First-principles data

crystal & space group & system & theory & work function φ [eV] & experimental value \\
\hline
hcp nickel & - & (10-11) face & r²SCAN & 4.70 & Ni (Fm-3m): work function = 5.15 eV (clean metal electrode) \\
Mn₂Fe & I4/mmm & (0 0 1) face & r²SCAN & 3.78 & - \\
Ti₅Sb₃ & Pnma & (0 1 1) face & r2SCAN+rVV10 & 4.21 & - \\
TbFeSi2 & P21/m & (010) surface & r²SCAN & 3.98 & - \\
Sr₃Ir & Cmcm & (0 1 0) face & vdW-DF-cx & 2.85 & - \\
ZrCoGe & Pnma & (2 0 1) face & r²SCAN & 3.86 & - \\
HfNb₂C₂ & R-3m & (01-15) face & r2SCAN+rVV10 & 4.16 & - \\
Ta₄NbGe₃ & I4/mcm & (1 1 2) face & r²SCAN & 3.90 & - \\
CaCo₂Si₃ & Cmcm & (2 0 1) face, treated as non-magnetic & r²SCAN & 3.98 & - \\
Cu₂SnSe₂S & Cmc2₁ & (0 1 0) face & r²SCAN & 5.10 & - \\
LaAu4Ge2 & Cmmm & (021) surface & r²SCAN & 4.33 & - \\
Ni₇GaSi₁₆ & Fm-3m & (1 0 0) face, treated as non-magnetic & r²SCAN & 4.89 & - \\
Mn₅B₃ & I4/mcm & (1 0 2) face & r²SCAN & 4.37 & - \\
Hf2TaN4 & Fd-3m & (110) surface & r²SCAN & 3.91 & - \\
MgPt₅P & P4/mmm & (0 0 1) face & r²SCAN & 5.38 & - \\
Ta₄Ga₂C & Pbam & (0 4 1) face & r²SCAN & 4.11 & - \\